Computed values

## Mg2ZnO3 (magnesium zinc oxide) (space group #164), [0001] axis strained uniaxially by -1%
GW (G0W0 from PBE) results
calculated band gap: 5.10 eV

## rock-salt CaSe (space group Fm-3m), at 0.5 GPa
PBE results
calculated band gap: 2.06 eV
experimental value: CaSe (NaCl structure, Fm-3m) at ambient pressure: band gap 3.85 eV (2 K, indirect, X-Gamma)